First-principles data

1. gadolinium chromium boride GdCrB4 (space group Pbam, orthorhombic): r²SCAN ρ 6.98 g/cc, formation energy ΔEcp relative to the most competing phases -90 meV/atom, cohesive energy per atom 6.03 eV/atom, D(EF) 0.05 per eV per atom
2. indium molybdenum oxide InMoO3 (space group P-1, triclinic): r²SCAN formation energy from the elements -1.7 eV/atom
3. Fe-Ni compound FeNi7 (space group P4/mmm, tetragonal): r²SCAN ρ 9.08 g/cc, formation energy ΔEcp relative to the most competing phases 12 meV/atom, cohesive energy per atom 4.71 eV/atom, D(EF) 1.02 per eV per atom
4. Na4SnO4 (space group P-1), (101) surface: r2SCAN+rVV10 surface energy 0.7 J/m2
5. Ag2GeO3 (space group P212121): derived from AMSET without the carriers' screening of phonons (r2SCAN's bands fitted to HSE06's, with spin-orbit coupling), and from the phonons' Boltzmann equation (r2SCAN) p-type zT_max at 600 K with κ_lat extrapolated from 300 K 0.083
6. Ag2NiMnO4 (space group P2/c): r2SCAN+U, with HSE06's ε∞ maximum phonon frequency ω_max at Γ (with NAC) 685 cm^-1, largest principal refractive index 2.70
7. chalcostibite CuSbS2 (space group Pnma): r2SCAN's bands fitted to HSE06's (with spin-orbit coupling) bandgap of the input band structure (HSE06 with SOC) 1.60 eV
8. Cs2Cr3Te6 (space group C2/m): r²SCAN ρ 5.23 g/cc, formation energy ΔEcp relative to the most competing phases 8 meV/atom, cohesive energy per atom 3.03 eV/atom, D(EF) 0.20 per eV per atom